Simulation summary

t-HfO2 (100) slab in vacuum (P42/nmc, 8 cation layers), indexed on a 3.6 × 3.6 × 5.2 Å cell, at +3% biaxial strain, bare by r²SCAN+rVV10 (remark: not checked against measurements) => ΔE_bulk of the parent crystal at the same strain vs. the strain-free m-phase (P21/c) 179.9 meV per cation